Simulation summary

Compound, Space group, Case, Functional, Ionization potential (IP) [eV]
barium yttrium tantalate, "I4/m, tetragonal", "(100) face, film 5.9 angstroms in thickness", DFT-PBEsol, 4.91